DFT (PBEsol) run on HfO8TiZr2 (P-42m, No. 111) finished: theoretical widest gap near the Fermi level = 3.454 eV, theoretical gap between filled and empty levels = 3.454 eV
r2SCAN meta-GGA run on Co3Ni5 (P2/m, No. 10) finished: lattice constant a = 4.906 Å, lattice constant b = 3.522 Å, lattice constant c = 5.411 Å